{"compound": "gas-phase formation of ScF3 and HCl from ScClF2 and HF by protonolysis", "method": "ωB97X-D3(BJ)", "d(Sc-Cl) for the reacting bond of reactant 1 [Å]": 2.30, "Mayer bond order of the first reactant's reacting scandium–chlorine bond": 1.00, "q_Hirshfeld(Sc) in the first reactant [e]": 0.90, "H–F interatomic distance for the bond undergoing reaction in the second reactant [Å]": 0.93, "H-F Mayer BO (reacting bond, reactant 2)": 0.97}
{"compound": "reactant-side complex (gas-phase protolysis, ScCl3 + PH3 → Sc(PH2)Cl2 + HCl)", "system": "in the singlet electronic state", "method": "ωB97X-D3(BJ)", "Sc-Cl bond length (bond that breaks during the reaction) [Å]": 2.29, "Mayer bond order of the Sc–Cl bond broken in the reaction": 1.03, "H-P bond length (bond that breaks during the reaction) [Å]": 1.41, "Mayer bond order of the H–P bond broken in the reaction": 0.96, "scandium–phosphorus distance for the bond that the reaction forms [Å]": 2.68, "Sc-P Mayer bond order (bond formed by the reaction)": 0.49}